First-principles data

r2SCAN meta-GGA run on monoclinic Pd2ZnAl8 (C2/m) finished: number of electrons per f.u. not assigned to any atom = 0.88